According to transition-state theory on ωB97M-V//r2SCAN+rVV10, pentakis(dimethylamido)tantalum adsorbed on OH-terminated amorphous Al2O3 (7.2 OH nm⁻²) (supercell area of 1.11 nm²) (remark: not checked against measurements; crowded by its periodic images; includes a rearrangement of the surface; one patch of a glass that a learned potential made; the slab has a lower form) has an Arrhenius Ea for molecular desorption at 250 °C of 1.72 eV, a lg(k_des/s⁻¹), molecular desorption, T = 150 °C of 1.7, a lg(k_des/s⁻¹), molecular desorption, T = 250 °C of 5.6, a lg(k_des/s⁻¹), molecular desorption, T = 350 °C of 8.3 and a lg(k_des/s⁻¹), molecular desorption, T = 450 °C of 10.2. At the transition-state theory on optB88-vdW//r2SCAN+rVV10 level, MoO2Br2 adsorbed on β-Si3N4(0001) with 6.0 OH/nm² and 6.0 NH/nm² (supercell area of 1.50 nm²) (remark: not checked against measurements; the slab has a lower form) shows an Arrhenius Ea for molecular desorption at 250 °C of 0.75 eV, a lg(k_des/s⁻¹), molecular desorption, T = 150 °C of 9.1, a lg(k_des/s⁻¹), molecular desorption, T = 250 °C of 10.8, a lg(k_des/s⁻¹), molecular desorption, T = 350 °C of 11.9 and a lg(k_des/s⁻¹), molecular desorption, T = 450 °C of 12.7. At the transition-state theory on optB88-vdW//r2SCAN+rVV10 level, MoCl5 adsorbed on a full inhibitor layer of trimethoxy(phenyl)silane (bound by SiPh(OMe)3 → SiC8H11O2* + CH3O*; 1.1 per nm²) on TiN (100), bare (supercell area of 1.78 nm²) (remark: not checked against measurements; its electronic state is in doubt; with estimated vibrations) shows an Arrhenius Ea for molecular desorption at 400 °C of 6.36 eV, a lg(k_des/s⁻¹), molecular desorption, T = 250 °C of -42.0, a lg(k_des/s⁻¹), molecular desorption, T = 400 °C of -28.3 and a lg(k_des/s⁻¹), molecular desorption, T = 550 °C of -19.7. At the transition-state theory on optB88-vdW//r2SCAN+rVV10 level, trimethylaluminium adsorbed on a full inhibitor layer of bis(dimethylamino)dimethylsilane (bound by SiMe2(NMe2)2 → SiC4H12N* + C2H6N*; 1.3 per nm²), less one molecule per cell, on bare W(110) surface (supercell area of 1.48 nm²) (remark: not checked against measurements; with estimated vibrations) shows an Arrhenius Ea for molecular desorption at 250 °C of 1.89 eV, a lg(k_des/s⁻¹), molecular desorption, T = 150 °C of -3.2, a lg(k_des/s⁻¹), molecular desorption, T = 250 °C of 1.1 and a lg(k_des/s⁻¹), molecular desorption, T = 350 °C of 4.0.